First-principles data

VSn2S6 [C2/m], two-dimensional crystal, 2L
functional: PBE+D3(BJ)
largest on-site spin moment: 1.011 μB

V4Co2Ni2SiGe3 [Fmm2]
functional: BLYP
largest on-site spin moment: 0.681 μB